Computed values

Formula, Symmetry, Case, Method, Maximum local spin moment [μ_B]
α-VSO5, -, spins antiparallel between neighbouring (100) planes, PBE, 1.142
Gd5Pd2In4, Pbam, -, PBE+U, 7.080